Formula, Space group, Case, Method, Remark, Electron affinity [eV]
Hg3ZrSe2Br6, P21/c, "(001) surface, 6.8 Å film", PBEsol, -, 3.93
InSbSTe2, Pm, "sheet, 1 layer", MS-PBEl, doubtful, 4.72
CaHgI2, R-3m, "(11-20) surface, 6.6 Å film", HSEsol, -, 2.16
NiHfGe (110), F-43m, 8.2-Å-thick slab, r2SCAN, -, 3.97